crystal  system  method  remark  result
Si nitride Si-N bond cleavage by H2PO4⁻ (Si(OH)3-N(SiH3)2 cluster, aqueous phase)  3 further explicit waters, etchant at 1 mol/L, associative path  ωB97M-V/C-PCM//B3LYP-D4  this method missed its lab check; ωB97M-V's Si-N barriers are far below those from measured etch rates  Gibbs energy barrier at 25 °C (largest rise from the reactants or any minimum reached first) 63.3 kJ/mol; log10 of the Eyring rate per bond in s⁻¹ (25 °C, 1 mol/L of etchant) 1.7
gas-phase dissociation GeEtCl2 → GeCl2 + C2H5  -  r2SCAN-D4//ωB97X-D3(BJ)  not checked against measurements  bond dissociation energy at 0 K 1.12 eV